At the HSE level, interstitial H (charge 0; as H on metal; nearest metals Zn at 1.8 Å, Zn at 1.9 Å, In at 2.5 Å, Ga at 2.8 Å and Zn at 3.4 Å) in amorphous InGaZnO$_{4}$ cooled from the melt at 3 K/ps (remark: not checked against measurements; a learned potential made the glass; the structure isn't a minimum in HSE06) shows an energy gained per defect on disproportionation into the two neighbouring charge states, positive if this form is never stable, hydride only at -1 of 2.31 eV.